First-principles data

β-Al0.25In0.25Ga1.5O3/β-Al1.5In0.25Ga0.25O3 heterostructure, coherently strained to (−201)-oriented β-Al0.5Ga1.5O3
functional: a dielectric-dependent hybrid + SOC
conduction band offset (β-Al1.5In0.25Ga0.25O3 relative to β-Al0.25In0.25Ga1.5O3): 0.911 eV
computed energy gap of β-Al0.25In0.25Ga1.5O3: 5.12 eV
computed energy gap of β-Al1.5In0.25Ga0.25O3: 6.34 eV

P-6m2 WN(0001) on Fm-3m K2Te(111)
functional: r2SCAN+rVV10
remark: this method failed a lab check: work of separation
work of separation: 0.796 J/m2

LaZn5(0001) [P6/mmm] covered by Pt(111) [Fm-3m]
functional: r2SCAN+rVV10
work of separation: 4.33 J/m2
shortest nearest-neighbor distance across the interface: 2.55 angstrom
contact potential V_c: 1.17 eV

LiBr(100) [Fm-3m] deposited on HfGeTe4(010) [Cmc21], coincidence cell 2
functional: r2SCAN+rVV10 with HSE06 band edges
valence band offset (LiBr relative to HfGeTe4): -2.23 eV
conduction band offset (LiBr relative to HfGeTe4): 3.26 eV

Os on amorphous Al2O3
functional: r2SCAN with HSE06 band edges
remark: a learned potential made the glass; doubtful
Schottky barrier to the valence band: 3.87 eV

Ge0.8125Si0.1875/Si heterostructure, coherently strained to (110)-oriented Si
functional: HSE06 + SOC
conduction band offset (Si relative to Ge0.8125Si0.1875): -0.134 eV
valence band offset (Ge0.8125Si0.1875 relative to Si): 0.875 eV
computed energy gap of Ge0.8125Si0.1875: 0.381 eV
computed energy gap of Si: 1.12 eV

Cr23C6-type Co20Al3B6
functional: DFT-r2SCAN
computed bandgap: 0.00 eV

BeHfO3/GaN stack
functional: dielectric-dependent PBE0
remark: a learned potential made the glass
computed E_g of the dielectric: 6.54 eV

Sr2GaSbO6 [I4/m]
functional: DFT-r2SCAN
theoretical density: 6.30 g cm⁻³
E_hull (compound itself excluded from the hull): -13 meV per atom
cohesive energy per atom: 5.07 eV/atom
experiment: density = 6.22 g/cm³ (tetragonal)

WN(10-10) [P-6m2]/AlN(10-10) [P63mc] interface
functional: r2SCAN+rVV10 with HSE06 band edges
remark: this method failed a lab check: a barrier's change between two metals on one substrate
Schottky barrier to the conduction band: 3.29 eV
Schottky barrier to the valence band: 2.36 eV

ZnO(11-20) [P63mc] deposited on ZrS3(001) [P21/m]
functional: r2SCAN+rVV10 with HSE06 band edges
valence band offset (ZnO relative to ZrS3): 0.253 eV
conduction band offset (ZnO relative to ZrS3): 0.808 eV

TiGe2(111) [Fddd]/AlN(10-10) [P63mc] interface
functional: r2SCAN+rVV10 with HSE06 band edges
remark: this method failed a lab check: a barrier's change between two metals on one substrate
Schottky barrier to the conduction band: 2.33 eV
Schottky barrier to the valence band: 3.32 eV

NdSb(100) [Fm-3m]/ZnO(10-10) [P63mc] interface
functional: r2SCAN+rVV10 with HSE06 band edges
remark: this method failed a lab check: a barrier's change between two metals on one substrate; 4f levels left out
Schottky barrier to the conduction band: -0.0212 eV
Schottky barrier to the valence band: 2.54 eV

YAg(110) [Pm-3m] covered by Mg(10-11) [P63/mmc], coincidence cell 3
functional: r2SCAN+rVV10
work of separation: 1.88 J/m2
shortest nearest-neighbor distance across the interface: 2.74 angstrom
contact potential V_c: 0.447 eV

AlPt on amorphous HfSiO4
functional: r2SCAN with HSE06 band edges
remark: a learned potential made the glass; doubtful
Schottky barrier to the valence band: 4.37 eV

film of Al(001) on LiF(110) (rock salt structure)
functional: r2SCAN+rVV10
equilibrium interface separation d_eq: 2.34 angstrom